| Formula | Space group | Case | Theory | Remark | Calculated band-gap energy [eV] | measured |
|---|---|---|---|---|---|---|
| CrRu2Sn | Fm-3m | - | HSE06 | not the ground state | 0.00 | - |
| (100)-oriented Ag₄In₅ surface | C2/m | 15.0 Å thick layer | v2-sregTM | - | 0.00 | - |
| BaLa4 | I4/mmm | (101) surface, 7.3 Å film | PBEsol | - | 0.00 | - |
| CuGe₂P₃ | Imm2 | - | PBEsol | - | 0.00 | CuGe2P3 (phase not stated): band gap = 0.9 eV (298 K) |